| compound | space group | system | theory | remark | result |
|---|---|---|---|---|---|
| TiMo2AlC2 | P63/mmc | - | PBEsol | - | DOS within ~0.4 eV of E_F 0.439 states/eV per atom; Hill shear modulus 141.8 GPa; isotropic Young's modulus in the Voigt–Reuss–Hill (VRH) scheme 353.9 GPa; C11 413.6 GPa; C12 155.1 GPa; C13 145.4 GPa |
| IrPtGeSi | Pmc21 | - | PBEsol | without LO-TO splitting | highest-frequency Γ mode without LO–TO splitting 419 cm-1 |
| CsS2SnTe | P1 | - | r2SCAN-L | - | V/N 37 A^3/atom |
| CdP2Rb4 | R-3m | - | optB88-vdW | - | lowest zone-center optical phonon frequency (negative if imaginary) 37.83 cm-1 |
| AgNiSn | I4/mmm | - | r2SCAN | - | V/N 17 A^3/atom |
| HgMnSeTe | P3m1 | - | HSE06 | not the ground state | V/N 31 A^3/atom |
| CaAgTeI | R-3m | - | PET-OMat-S+D3(BJ) (machine-learned potential) | without LO-TO splitting | highest-frequency Γ mode without LO–TO splitting 214 cm-1 |
| CrIrTa2 | P4/mmm | at 16 GPa | HSE06 | without LO-TO splitting | highest-frequency Γ mode without LO–TO splitting 318 cm-1 |
| AgGaSrZn2 | I4mm | on the lattice of SrZn2InGa | r2SCAN+SOC | - | DOS within ~0.2 eV of E_F 0.482 states/eV per atom |
| Cu4PdY | R3m | - | r2SCAN | doubtful: the average over energy may be far from the value at the Fermi level itself, and can even change the other way | DOS within ~0.2 eV of E_F 0.526 states/eV per atom |
| LiSTeY | R-3m | - | HSE06 | without LO-TO splitting | highest-frequency Γ mode without LO–TO splitting 322 cm-1 |
| Nb2Pt | I4/mcm | +0.8% biaxial strain in the (001) plane | PET-MAD-S 1.6 (machine-learned potential) | - | V/N 18 A^3/atom |
| AsHf4N2S | P-6m2 | - | r2SCAN | - | phonon-limited basal-plane resistivity at 300 K 31.75 μΩ cm; phonon-limited resistivity along the c axis at 300 K 59.44 μΩ cm; λ_e-ph 0.677; electron mean free path λ (300 K) 4.317 nm |
| BiCu2LaO2Te2 | P4mm | - | r2SCAN | - | theoretical band gap 0.2 eV |
| ZrTi3Se8 | Cm | - | GFN1-xTB (tight binding) | - | incompressibility 61 GPa |
| Br2OOs | Immm | on the lattice of OsOCl2 | vdW-DF-cx | without LO-TO splitting | highest-frequency Γ mode without LO–TO splitting 892 cm-1 |